Ti₂CN [I4₁/amd], vacancy-mediated migration of Hf, ordered compound, not a random alloy, X_Ti–V_Ti pair (X = migrating atom) by optB86b-vdW on r²SCAN geometries (remark: not checked against measurements) -> solute–vacancy binding energy (positive = attractive) 0.14 eV
atomic N adsorbed on bare tetragonal SrTiO3(001), TiO2-ended, coverage 0.83 per nm² by r²SCAN+rVV10 (remark: not checked against measurements; the real surface's reconstruction is left out; a bond of the surface opens) -> adsorption energy, negative when adsorption is favourable -2.46 eV, ΔE_ads relative to ½ N₂(g) 2.33 eV